Simulation summary

We ran PET-OMAD-S (machine-learned potential) on Al$_{2}$Ga$_{3}$InN$_{6}$ (C2) and found that its Debye temperature from elastic constants is 592.4 K.